Computed values

monoclinic zirconia, point defect As_{O}, 3-fold Zr-coordinated O site, mean distance 2.09 Å, total magnetic moment 0 μB for q = +1 and 1 μB for q = 0, metastable configuration for q = +1
functional: r²SCAN
remark: it has rearranged away from the named sites; a lower electronic state was found; one charge is never the lowest (negative U); the carrier changes its orbital on the way; the host also self-traps holes; such barriers missed their lab check, and real ones can be far lower
classical capture barrier from the configuration-coordinate curves (hole capture at charge 0): 0.70 eV
Marcus capture barrier (hole capture at charge 0): 0.30 eV